Calculated properties

Ba-Zn-Al compound BaZn$_2$Al$_2$ (I4/mmm, No. 139) by r2SCAN meta-GGA => mean Bader basin volume (Ba) 26.2 Å³, mean Bader basin volume (Zn) 24.3 Å³, mean Bader basin volume (Al) 18.1 Å³
Y6NiBi2 (P-62m) by r²SCAN+rVV10 => formation energy -0.62 eV per atom
CsCoZrSe3 (P21/m) by r²SCAN+rVV10 => energy above hull 0.0 meV/atom, cohesive energy 4.59 eV/atom, density 5.30 g/cm³
Hf2MnFe (Fm-3m) by r2SCAN meta-GGA => nearest neighbours (Hf–Fe) 2.81 Å, nearest neighbours (Hf–Mn) 2.81 Å
Ba2PdPH (P21/m) by r²SCAN with spin–orbit coupling => r2SCAN gap with the coupling 0.37 eV
Lu(HSeO$_3$)(SeO$_3$)·2H$_2$O (P2$_1$2$_1$2$_1$, No. 19) by r²SCAN+rVV10 => mean Bader basin volume (Lu) 11.3 Å³, mean Bader basin volume (H) 1.7 Å³, mean Bader basin volume (Se) 15.9 Å³, mean Bader basin volume (O) 15.3 Å³
La-Ti-Zn compound LaTi$_2$Zn$_9$ (R-3m, No. 166) by r2SCAN meta-GGA => volume 16.2 Å³ per atom
Sm2ReC2 (Pnma) by r2SCAN meta-GGA (remark: metallic, and in good metals electrons carry most of the heat) => bulk over shear modulus 1.77, longitudinal sound speed 4.70 km/s, transverse sound speed 2.67 km/s, mean sound speed 2.97 km/s, Debye temperature 340 K, minimum lattice thermal conductivity 0.83 W/(m K)